Calculated properties

compound, symmetry, system, functional, result
La2RhPtP2, P3m1, "neutral La vacancy, 54-atom cell, from the pure elements", PET-MAD-S 1.6 (machine-learned potential), defect formation energy 4.44 eV
Co9B2CSn3, "P-3m1, trigonal", -, r2SCAN-L, DOS within ~0.4 eV of E_F 0.818 states/eV per atom
Hf3CrAl2C2, "P3m1, trigonal", "neutral Al vacancy (12-fold site), 32-atom cell, from the pure elements", r2SCAN+rVV10, defect formation energy 3.10 eV
(100)-oriented Cs2RbMnO4 surface, "Imm2, orthorhombic", 12.5 Å film, hybrid DFT (HSE06), ionisation energy 4.38 eV